First-principles data

With PBEsol, we obtain for zinc sulphide (ZnS) (P6$_{3}$mc, #186) (10 GPa) a computed smallest valence-to-conduction band gap at the same k-point of 2.541 eV. Measurements on ZnS (β, F-43m) at ambient pressure find a band gap of 3.6 eV (0 K).

With HSE06, we obtain for FeTeSe (Pmn2$_{1}$, #31) a computed smallest valence-to-conduction band gap at the same k-point of 1.534 eV.

Calculations on Co2HfSi2 (I4/mmm) with PBEsol yield a V/N of 13.0 Å³/atom.

With PBEsol, we obtain for Ga5Al2P3Sb4 (R3m) (at 6 GPa) a V/N of 23.0 Å³/atom.

Calculations on the strontium copper silicide Sr$_{2}$CuSi (R3m, #160) with r2SCAN yield a room-temperature resistivity of 38.6 micro-ohm cm.

With r2SCAN+SOC, we obtain for the cobalt nickel cadmium nitride Co$_{2}$NiCdN (P4/mmm, #123) (lattice fixed to that of Co$_{2}$NiZnN) a computed VBM–CBM gap of 0.00 eV.

Calculations on ordered NaSn$_{0.5}$Ge$_{0.5}$Te$_{2}$ (Fmm2, #42) with SCAN+rVV10 (remark: doubtful: it includes the strain energy of another functional's geometry) yield a formation enthalpy of -0.39 eV atom⁻¹.

With r2SCAN, we obtain for niobium mononitride (NbN) (I4$_{1}$md, #109) (+2.4% isotropic strain within the (001) plane) a strain-induced change in total energy of 29.68 meV atom⁻¹ and a mean in-plane stress σ$_{∥}$ (positive = tensile) of 17.56 GPa.

Calculations on the calcium rhodium phosphide CaRhP (P$\bar{6}$m2, #187) with OFR2 (remark: doubtful) yield a DOS within ~0.2 eV of E$_{F}$ of 0.717 states/eV per atom.

Calculations on Sc$_{3}$IrIn$_{2}$Al$_{3}$ intermetallic (P$\bar{6}$2m, #189) with r2SCAN yield a phonon-induced electrical resistivity parallel to the basal plane at 300 K of 24.34 micro-ohm cm, a ρ$_{ph}$(300 K) along c of 21.64 micro-ohm cm, an electron-phonon coupling parameter of 0.199 and a mean free path of electrons at 300 K of 11.01 nm.

With r2SCAN, we obtain for Au$_{2}$Ag$_{8}$InSn intermetallic (Cm, #8) a V/N of 18.3 Å³/atom.

Calculations on Y$_{2}$NBi (P4/nmm, #129) (-2% isotropic strain within the (110) plane) with r2SCAN (remark: without LO-TO splitting) yield an ω$_{max}$(Γ) of 521 cm-1.

Calculations on the gold gallium aluminum antimonide Au$_{3}$GaAlSb$_{5}$ (R3m, #160) with r2SCAN+SOC (remark: doubtful: it includes the strain energy of another functional's geometry) yield a formation enthalpy of 0.01 eV atom⁻¹.

Calculations on the lead silicide Pb$_{5}$Si$_{3}$ (Cm, #8) with r2SCAN yield a ⟨d$_{NN}$⟩ (Pb site, 4-fold coordination) of 2.811 Å.

With PBEsol+D3(BJ), we obtain for ordered Cs$_{0.5}$RbNa$_{1.5}$Bi (R$\bar{3}$m, #166) (remark: without LO-TO splitting) an ω$_{max}$(Γ) of 259 cm-1.

Calculations on LaLuAg$_{2}$Cu$_{2}$Zn$_{6}$ (Imm2, #44) with PBEsol+D3(BJ) yield a DOS within ~0.4 eV of E$_{F}$ of 0.469 states/eV per atom.

With r2SCAN+rVV10, we obtain for Hf$_{3}$S$_{2}$Se$_{2}$Te$_{2}$ (P3m1, #156) a formation enthalpy of -1.45 eV atom⁻¹.

Calculations on the rubidium thallium tin chloride RbTlSn$_{2}$Cl$_{6}$ (R3, #146) with HSE06 yield a formation enthalpy of -1.29 eV atom⁻¹.

Calculations on AgNiIn$_{3}$ intermetallic (P3m1, #156) with PET-OMat-S (machine-learned potential) yield a V/N of 20.6 Å³/atom.

With HSE06, we obtain for the yttrium scandium gallium nitride YSc$_{2}$GaN$_{4}$ (Pm, #6) a ⟨d$_{NN}$⟩ (Sc site, 4-fold coordination) of 2.132 Å.

With HSE06+D3, we obtain for ordered In$_{0.5}$Ga$_{0.5}$Se$_{0.5}$Te$_{0.5}$ (P3m1, #156) (-1.5% biaxial (0001) strain at constant perpendicular cell length) a computed smallest valence-to-conduction band gap at the same k-point of 1.037 eV, a strain-induced change in total energy of 4.105 meV atom⁻¹ and a mean in-plane stress σ$_{∥}$ (positive = tensile) of -1.422 GPa.

Calculations on the beryllium magnesium tin antimonide BeMgSn$_{2}$Sb$_{4}$ (I$\bar{4}$2m, #121) with HSE06 (remark: doubtful: the gap is so narrow that the bands may be inverted) yield a conduction-band effective mass of 0.11 mₑ.

Calculations on La2AgCu3 (Pmm2) with PBEsol yield a compression modulus of 73 GPa.

With DD-PBE0, we obtain for ordered AgIn$_{0.5}$Ga$_{0.5}$SeTe (C2, #5) a computed VBM–CBM gap of 0.89 eV.

Calculations on CaAl2TiO6 (R-3) with r2SCAN (remark: doubtful) yield a hole effective mass (harmonic mean over directions) of 1.051 mₑ.

With r2SCAN, we obtain for inverse perovskite Ca$_{3}$SnO (+2.25% isotropic strain within the (110) plane) a minimum optical phonon frequency ω$_{min}$ at the Γ point (imaginary modes negative) of 85.76 cm-1.

Calculations on magnesium gallate (MgGa$_{2}$O$_{4}$) (Cmcm, #63) with r2SCANh yield a computed smallest valence-to-conduction band gap at the same k-point of 4.731 eV.

With LDA, we obtain for LaIrGa$_{5}$ intermetallic (P4/mmm, #123) a formation enthalpy of -0.57 eV atom⁻¹.

With BEEF-vdW, we obtain for Sn$_{2}$TaSe$_{4}$Te$_{2}$ (C2/m, #12) a formation enthalpy of -0.34 eV atom⁻¹.

With r2SCAN, we obtain for the indium lead bromide In$_{2}$PbBr$_{6}$ (R3, #146) a conduction-band effective mass of 0.99 mₑ.

Calculations on ordered Sn$_{0.5}$Ge$_{0.5}$S$_{0.25}$Te$_{0.75}$ (R3m, #160) with PET-OMat-S (machine-learned potential) yield a minimum optical phonon frequency ω$_{min}$ at the Γ point (imaginary modes negative) of 34.61 cm-1, a κ$_{l}$,avg (300 K) of 1.006 W/mK, a phonon thermal conductivity perpendicular to the c-axis at 300 K of 1.183 W/mK, a lattice contribution to the c-axis thermal conductivity at 300 K of 0.650 W/mK and an average lattice thermal conductivity of the isotopically pure crystal at 300 K of 1.011 W/mK.

With PBEsol, we obtain for Sr2P2O2S3 (C2/m) a V/N of 18.9 Å³/atom.